Calculated properties

Pb2HfTiO6 (Pmm2), +1.6% biaxial strain in the (001) plane
functional: DFT (PBE)
strain energy per atom: 3.999 meV per atom
direction-averaged in-plane stress σip (positive for tension): 3.088 GPa

ordered Hg0.5Zn0.5Te (R3m), +2% biaxial strain in the (11-20) plane, other dimensions held
functional: DFT (PBEsol)
strain energy per atom: 7.578 meV per atom
direction-averaged in-plane stress σip (positive for tension): 1.928 GPa

PtNi3Ga4 (R3), +1.5% biaxial strain in the (0001) plane
functional: PET-MAD-S 1.6 (machine-learned potential)
strain energy per atom: 3.798 meV per atom
direction-averaged in-plane stress σip (positive for tension): 3.027 GPa

ordered AlAs0.5Sb0.5 (R3m), +2% uniaxial strain along [11-20]
functional: DFT (PBEsol)
strain energy per atom: 2.691 meV per atom
longitudinal stress in uniaxial tension (+) or compression (−): 1.663 GPa

ordered Hf0.75Zr0.25O2 (Amm2), +2.25% shear strain between [010] and [100]
functional: PET-OMAD-S (machine-learned potential)
strain energy per atom: 2.958 meV per atom
tangential stress: 3.856 GPa

ZnIn2Te4 (I-4), -1.6% biaxial strain in the (001) plane
functional: DFT (PBE)
strain energy per atom: 2.342 meV per atom
direction-averaged in-plane stress σip (positive for tension): -0.673 GPa

Nb5C6 (P6_3/mcm), +5.4% shear strain between [11-20] and [0001]
functional: PET-OMat-S (machine-learned potential)
strain energy per atom: 13.10 meV per atom
tangential stress: 6.412 GPa

ordered Sn0.875Si0.125 (P3m1), +1.5% biaxial strain in the (0001) plane, other dimensions held
functional: GFN1-xTB (tight binding)
strain energy per atom: 6.295 meV per atom
direction-averaged in-plane stress σip (positive for tension): 1.996 GPa